monoclinic RbBaNiO₃ [P2₁/m] was studied in HSE, where its net moment equals 0.00 μB per atom.
Within r²SCAN, cubic Ti₃VNi₄Sn₄ [P4̄3m] is found to have a net moment of 0.08 μB per atom.
Gd3Au4Bi4 [P-43m] was studied in r²SCAN, where its net moment equals 0.00 μB per atom.
monoclinic CuMgTeSe₃ [P2₁] was studied in r²SCAN, where its net moment equals 0.00 μB per atom.